Simulation summary

compound; method; remark; per-atom energy of deposited monolayer 1 relative to the unstrained bulk metal (negative if the film wets the substrate) [eV]; energy cost per atom of growing monolayer 2 from strain-free bulk metal [eV]; energy cost per atom of growing monolayer 3 from strain-free bulk metal [eV]; change in surface energy on adding the first monolayer, relative to the bulk metal [J/m2]; Eb per atom at 1 ML vs. free atoms (positive = bound) [eV]; energy change per atom on swapping the first monolayer with the substrate's outermost layer [eV]
Mo grown pseudomorphically on Al(110); RPBE; the same calculation in r2SCAN+rVV10 missed its lab check on wetting; 1.15; 0.13; 0.14; 1.57; 4.50; -1.37
Ru grown pseudomorphically on Os(0001); rev-vdW-DF2; the same calculation in r2SCAN+rVV10 missed its lab check on wetting; -0.14; 0.03; -0.01; -0.35; 7.30; 0.13
Ag grown pseudomorphically on Au(100); RPBE; the same calculation in r2SCAN+rVV10 missed its lab check on wetting; -0.06; -0.03; 0.01; -0.11; 2.08; -0.12
Os grown pseudomorphically on Pt(111); rev-vdW-DF2; the same calculation in r2SCAN+rVV10 missed its lab check on wetting; 0.92; -0.23; -0.01; 2.19; 7.79; -0.67
Pd grown pseudomorphically on Pt(111); GGA-PBEsol; the same calculation in r2SCAN+rVV10 missed its lab check on wetting; -0.07; -0.03; 0.02; -0.17; 4.52; -0.06